Computed values

[PBEsol + non-self-consistent spin-orbit coupling on rescaled r²SCAN geometries] W [Im-3m], free-standing 0.48 nm thick (100) film, 3 atomic layers, 300 K, current along [001] (remark: not checked against measurements; functionals differ widely on its moments; run without spin, though it may be magnetic): ballistic Landauer conductance per width = 9.95 G₀/nm, ballistic electrical conductance divided by cross-section area = 1.63 ×10¹⁵ S/m², ballistic G/A as a fraction of the bulk value = 1.83, conductivity normalised by its bulk value at the same constant τ = 0.835
[r²SCAN+rVV10] t-ZrO2 (112) slab in vacuum (P42/nmc, 8 cation layers), indexed on a 3.6 × 3.6 × 5.2 Å cell, 1×2 cell, bare (remark: not checked against measurements; it may have no barrier to the lower form; only metastable): mean cation–O bond length for 2-coordinate O on the higher-vacuum-level side = 2.01 Å, average Bader charge of 2-fold cation-coordinated oxygen at the higher-vacuum-level surface = -1.25 e, mean cation–O bond length for 3-coordinate O on the higher-vacuum-level side = 2.15 Å, average Bader charge of 3-fold cation-coordinated oxygen at the higher-vacuum-level surface = -1.32 e
[TASK on r²SCAN geometries] Si (Fd-3m) with B on 3.12% of the Si sites (1.5×10²¹ cm⁻³), periodic array of neutral dopants, at the undoped r2SCAN lattice, no spin-orbit coupling (remark: not checked against measurements): doping-induced valence band edge shift (aligned at the host cores) = 0.168 eV, VBM spectral weight = 99 %, proportion of the VBM wavefunction residing on B = 4.3 %, change in CBM energy due to doping, with the host atom cores as reference = 0.146 eV, spectral weight retained by the conduction band edge = 99 %, atom-projected weight of B at the conduction band edge EC = 1.3 %
[rev-vdW-DF2] reaction Cu(hfac)(vtms)* → Cu(vtms)* + hfac* on Al-terminated θ-CuAl2(001) precovered with 21.9 Cu per nm², 1.83 nm² cell, hfac: hexafluoroacetylacetonate, vtms: vinyltrimethylsilane, SiC5H12 (remark: this method missed its lab check on clean surfaces' barriers; the surface itself rearranges; the layer rearranges into a lower form than its reference; it may split as it lands; the saddle has no imaginary mode on a rigid slab; counts from the reactant's rearranged layer; the layer is metastable): barrier height from the adsorbed reactant to the transition state = 0.08 eV